First-principles data

crystal; symmetry; case; theory; defect formation energy [eV]
hexagonal Ti₄C₂AsP; P-6m2, No. 187; neutral V_Ti center (site 2 of 2), 32-atom cell, from the pure elements; PET-OMAD-S (machine-learned potential); 5.2